At the r²SCAN level, the (12-31) surface of Ba2Pd12Ge7 (space group P-6) shows a r²SCAN adsorption energy of H of -0.56 eV, a r²SCAN adsorption energy of S of -1.689 eV and a difference in adsorption energies (H minus S) at the r²SCAN level of 1.13 eV.